We ran transition-state theory on r2SCAN-D4//PBE0-D3(BJ) on the gas-phase reaction Si3H8 + HF → SiH2(SiH3)F + SiH4 (remark: not checked against measurements; the barrier from the reactants' complex may be much higher) and found that its base-10 logarithm of the per-molecule reaction rate in s⁻¹ at 200 °C and p(co-reactant) = 100 Pa is -11.3, its base-10 logarithm of the per-molecule reaction rate in s⁻¹ at 300 °C and p(co-reactant) = 100 Pa is -8.7 and its base-10 logarithm of the per-molecule reaction rate in s⁻¹ at 400 °C and p(co-reactant) = 100 Pa is -7.0.

When the gas-phase reaction GeBr4 + H2S → GeBr3(SH) + HBr is calculated with transition-state theory on CCSD(T)//PBE0-D3(BJ) (remark: not checked against measurements; the barrier from the reactants' complex may be much higher), the base-10 logarithm of the per-molecule reaction rate in s⁻¹ at 200 °C and p(co-reactant) = 100 Pa is -12.4, the base-10 logarithm of the per-molecule reaction rate in s⁻¹ at 300 °C and p(co-reactant) = 100 Pa is -9.6 and the base-10 logarithm of the per-molecule reaction rate in s⁻¹ at 400 °C and p(co-reactant) = 100 Pa is -7.7.

When the gas-phase reaction Mo(NEtMe)6 + NH3 → Mo(NH2)(NEtMe)5 + HNEtMe is calculated with transition-state theory on r2SCAN-D4//PBE0-D3(BJ) (remark: not checked against measurements; the barrier from the reactants' complex may be much higher), the base-10 logarithm of the per-molecule reaction rate in s⁻¹ at 200 °C and p(co-reactant) = 100 Pa is -27.2, the base-10 logarithm of the per-molecule reaction rate in s⁻¹ at 300 °C and p(co-reactant) = 100 Pa is -22.3 and the base-10 logarithm of the per-molecule reaction rate in s⁻¹ at 400 °C and p(co-reactant) = 100 Pa is -18.8.

We ran transition-state theory on CCSD(T)//PBE0-D3(BJ) on the gas-phase reaction TiF4 + NH3 → TiF3(NH2) + HF (remark: not checked against measurements; the saddle lies below the separated products; the barrier from the reactants' complex may be much higher) and found that its base-10 logarithm of the per-molecule reaction rate in s⁻¹ at 200 °C and p(co-reactant) = 100 Pa is -4.7, its base-10 logarithm of the per-molecule reaction rate in s⁻¹ at 300 °C and p(co-reactant) = 100 Pa is -3.3 and its base-10 logarithm of the per-molecule reaction rate in s⁻¹ at 400 °C and p(co-reactant) = 100 Pa is -2.3.

We ran transition-state theory on PBE0-D3(BJ) on the gas-phase reaction Ni(dmap)2 + H2O → Ni(OH)(dmap) + Hdmap (dmap: 1-dimethylamino-2-propoxo) (remark: not checked against measurements; the saddle lies below the separated products; a ground state's spin is unsure; the products need a change of spin; the barrier from the reactants' complex may be much higher) and found that its base-10 logarithm of the per-molecule reaction rate in s⁻¹ at 200 °C and p(co-reactant) = 100 Pa is -0.3, its base-10 logarithm of the per-molecule reaction rate in s⁻¹ at 300 °C and p(co-reactant) = 100 Pa is 0.2 and its base-10 logarithm of the per-molecule reaction rate in s⁻¹ at 400 °C and p(co-reactant) = 100 Pa is 0.6.

When the gas-phase reaction ZrCl4 + HF → ZrFCl3 + HCl is calculated with transition-state theory on ωB97M(2)//PBE0-D3(BJ) (remark: not checked against measurements; the reactants first form a complex; the barrier from the reactants' complex may be much higher), the base-10 logarithm of the per-molecule reaction rate in s⁻¹ at 200 °C and p(co-reactant) = 100 Pa is 3.1, the base-10 logarithm of the per-molecule reaction rate in s⁻¹ at 300 °C and p(co-reactant) = 100 Pa is 3.2 and the base-10 logarithm of the per-molecule reaction rate in s⁻¹ at 400 °C and p(co-reactant) = 100 Pa is 3.2.

We ran transition-state theory on r2SCAN-D4//PBE0-D3(BJ) on the gas-phase reaction Zn(OtBu)2 + H2S → Zn(OtBu)(SH) + tBuOH (remark: not checked against measurements; the reactants first form a complex; the barrier from the reactants' complex may be much higher) and found that its base-10 logarithm of the per-molecule reaction rate in s⁻¹ at 200 °C and p(co-reactant) = 100 Pa is 4.7, its base-10 logarithm of the per-molecule reaction rate in s⁻¹ at 300 °C and p(co-reactant) = 100 Pa is 4.3 and its base-10 logarithm of the per-molecule reaction rate in s⁻¹ at 400 °C and p(co-reactant) = 100 Pa is 3.9.

When the gas-phase reaction Ga(OMe)3 + NH3 → Ga(NH2)(OMe)2 + MeOH is calculated with transition-state theory on ωB97M(2)//PBE0-D3(BJ) (remark: not checked against measurements; the saddle lies below the separated products; the reactants first form a complex; the barrier from the reactants' complex may be much higher), the base-10 logarithm of the per-molecule reaction rate in s⁻¹ at 200 °C and p(co-reactant) = 100 Pa is 4.4, the base-10 logarithm of the per-molecule reaction rate in s⁻¹ at 300 °C and p(co-reactant) = 100 Pa is 4.0 and the base-10 logarithm of the per-molecule reaction rate in s⁻¹ at 400 °C and p(co-reactant) = 100 Pa is 3.8.